Computed values

With HSE06 hybrid DFT, we obtain for the (101) facet of Zr2Pd2GaBi (I-42d, No. 122) (Pd-terminated, with ZrBi, Pd and ZrGa beneath, from the bulk band edges) an ionization potential (IP) of 4.2 eV.
Calculations on Al replacing Ti (Al_Ti) in strontium titanium oxide (P4mm, No. 99) with HSE06 hybrid DFT (remark: By its imaginary polar vibration the perfect crystal would distort at 0 K, and these numbers are for the undistorted form) yield a charge-state transition level (1+/1-) referenced to the VBM of 0.54 eV and a charge-state transition level (1+/1-) under the CBM of 2.82 eV.
Calculations on Al replacing Mg (Al_Mg) in kotoite-type trimagnesium diborate (site 2a at 0 0 0, in the growth that favours it most) with r2SCAN with HSE06 band edges (remark: further charges may be stable) yield a formation energy with the Fermi level at midgap of 0.29 eV.
Calculations on Fe on Nb's site in KCu2NbSe4 (Ama2) with r2SCAN+rVV10 with HSE06 band edges yield a ZPL (e⁻ capture at q = 0) of 1.31 eV, a reorganization energy for electron capture by the q = 0 defect of 0.23 eV, a mean phonon energy of the q → q − 1 electron-capture transition with q = 0 of 21 meV, a lower limit on the Huang–Rhys factor for electron capture by a center of charge 0 of 11.0, a classical electron capture barrier ΔE_b (initial charge 0) of 1.29 eV and a photoluminescence peak energy for radiative recombination of a conduction-band electron with the defect in charge state 0 of 1.09 eV.
With HSE06 hybrid DFT, we obtain for N on O's site next to interstitial H in rutile GeO2 (P42/mnm) (remark: N_O–H_i(+4) may not be converged) a binding energy E_b for N_O[3+] + H_i[1+] → (N_O–H_i)[4+] (isolated defects minus complex) of -0.63 eV.
With r2SCAN+rVV10, we obtain for the (010) surface of Sm(IO3)3·2H2O (P-1) (ending in half a plane of O over half a plane of H, O, 2 H, half a plane of O and IO) (remark: 4f levels left out) a direction-averaged surface stress (tensile positive) of -0.2 N/m.
Calculations on the (001) facet of SrNi2P2 (I4/mmm, No. 139) (terminated by half a layer of Sr, with P beneath) with r2SCAN meta-GGA yield a surface relaxation Δz of the outer Sr atoms (relative to the slab center, outward positive) of -0.36 Å.
With HSE06 hybrid DFT, we obtain for Sb on Zr's site in ZrF4 (P21/c) a charge-state transition level (1+/1-) referenced to the VBM of 4.31 eV and a charge-state transition level (1+/1-) under the CBM of 3.53 eV.
Calculations on a neutral Pt vacancy in Pt5Se4 (P21/c) (site 4e at 0.22 0.16 0.67, Pt-rich) with r2SCAN meta-GGA yield an unrelaxed E_form of 1.84 eV and a total magnetic moment change ΔM of 0.0 μB.
With r2SCAN meta-GGA, we obtain for a dilute Mn solute in PrPdZn (P-62m) (remark: it replaces Zn; with a chemical potential of -0.44 eV for the replaced atom) a dissolution energy from the elemental solute of 0.16 eV.
Calculations on S replacing N (S_N) in ZnGa3ON3 (P1, No. 1) (site 1a at 0.15 0.33 0.44) with HSE06 hybrid DFT (remark: further charges may be stable) yield a charge-state transition level (1+/0) referenced to the VBM of 2.58 eV and a charge-state transition level (1+/0) under the CBM of 0.03 eV.
With HSE06 on a learned potential's paths, we obtain for Ag interstitial migration in chalcopyrite silver aluminum diselenide (ion charge: 1, path: the easiest) a barrier height for migration of 0.03 eV.
Calculations on the (10-10) facet of Ba2Mg12Sn7 (P-3, No. 147) (Mg-terminated, with MgSn beneath, from the bulk band edges) with HSE06 hybrid DFT yield an electron affinity χ of 3.7 eV.
Calculations on the (110) surface of Mo4CrSi3 (I4/mcm) (ending in 2 Mo over Si) with r2SCAN meta-GGA yield a work function of 4.4 eV.
With r2SCAN meta-GGA, we obtain for the (10-10) facet of 6H-carborundum (terminated by half a layer of SiC, with SiC beneath, from the bulk band edges) an ionization potential (IP) of 5.8 eV. Experiment gives SiC (cubic, F-43m) an ionisation energy of 7 eV (photoemission threshold).
Calculations on the (101) facet of Zn2MoO4(SeO3) (P21, No. 4) (O-terminated, with O, Se (out of MoOSe), MoO (out of MoOSe), 2 O, ZnO2 and Zn beneath, from the bulk band edges) with HSE06 hybrid DFT yield an electron affinity χ of 4.2 eV.
With r2SCAN meta-GGA, we obtain for a neutral Hf vacancy (V_Hf) in FeB-type hafnium monoboride (Hf-rich) an E_f of 5.0 eV.
Calculations on the (01-12) facet of CoSn(BO3)2 (R-3, No. 148) (terminated by half a layer of O, with half a layer of B2O2, half a layer of O and CoSn beneath) with r2SCAN+U yield an energy of the lowest unoccupied surface state below the CBM of 0.10 eV and a direction-averaged surface stress (tensile positive) of 1.3 N/m.
Calculations on an O vacancy (V_O) in La3NbO4Se2F2 (Pnma, No. 62) (site 4c at 0.28 0.25 0.4, in the growth that favours it most) with r2SCAN with HSE06 band edges (remark: further charges may be stable; By its imaginary polar vibration the perfect crystal would distort at 0 K, and these numbers are for the undistorted form) yield an E_f(q = +2, E_F = E_VBM) of -1.43 eV, an E_f(q = +1, E_F = E_VBM) of 0.04 eV and an E_f(q = 0, E_F = E_VBM) of 1.94 eV.
Calculations on the (100) facet of Ba2OTe (P4/nmm, No. 129) (Ba2OTe-terminated, with Ba2OTe beneath, from the bulk band edges) with HSE06 hybrid DFT yield an ionization potential (IP) of 4.2 eV.
With r2SCAN+rVV10, we obtain for the (011) surface of CaY4Bi5 (Immm) (ending in Bi over Y, Bi, Y, Bi, Y, Bi and Y) a work function of 4.8 eV.
Calculations on the (20-1) facet of trivanadium tetrasulfide (C2/m, No. 12) (S-terminated, with VS beneath) with r2SCAN meta-GGA yield an on-site magnetic moment μ of the outermost V atoms of 1.55 μB.
With r2SCAN meta-GGA, we obtain for the Cl-C pair (Cl_O–C_Al) in corundum (aluminium oxide) (remark: C_Al–Cl_O(-3) has rearranged away from the named sites; C_Al–Cl_O(-4) can rearrange into a lower defect; C_Al–Cl_O(-4) has rearranged away from the named sites; C_Al–Cl_O(-4) may not be converged; C_Al–Cl_O can rearrange into a lower defect) a charge-state transition level (3-/4-) referenced to the VBM of 6.04 eV.
Calculations on the (111) surface of Au2P3 (C2/m) (ending in half a plane of Au over P) with r2SCAN meta-GGA yield a work function of 5.1 eV.